{"formula": "Sn4S3Se2Te3", "sg": "Cm", "case": "Fe substituting for Sn (next to 3 S, 2 Se and 1 Te), 1 in 8", "xc": "HISS", "net spin magnetization integrated over the cell [Bohr magnetons]": 0.595, "largest local magnetic moment (spin contribution) [Bohr magnetons]": 1.508}
{"formula": "trigonal AlPSiS", "sg": "P3m1", "xc": "LDA", "volume per atom [Å^3/atom]": 21}
{"formula": "monoclinic Sr2AuCu", "sg": "P2_1/m", "case": "La(Sr) defect (next to 3 Au and 4 Cu), 1-in-16 replacement", "xc": "r²SCAN", "DOS near EF (about ±0.4 eV) [states/eV per atom]": 0.546}
{"formula": "infinite-layer SrCuO2", "sg": "P4/mmm", "case": "F(O) defect, 1-in-16 replacement", "xc": "HISS", "DOS near EF (about ±0.4 eV) [states/eV per atom]": 0.124}
{"formula": "rhombohedral La2ScAlO6", "sg": "R3", "xc": "evGW0@PBEsol", "calculated widest band gap in the vicinity of the Fermi level [eV]": 6.840, "calculated HOMO-LUMO gap [eV]": 6.840}
{"formula": "hexagonal ZnC", "sg": "P6_3/mmc", "case": "Ga(Zn) defect, dopant: Ga, 6.25%", "xc": "rVV10", "DOS near EF (about ±0.4 eV) [states/eV per atom]": 0.162}
{"formula": "rhombohedral ZnNbF6", "sg": "R-3", "xc": "PBEsol", "lowest zone-centre optic mode frequency (negative when imaginary) [1/cm]": 93.10}
{"formula": "monoclinic Cd2Sn2P3Sb", "sg": "C2", "xc": "r²SCAN", "E_f [eV per atom]": -0.1}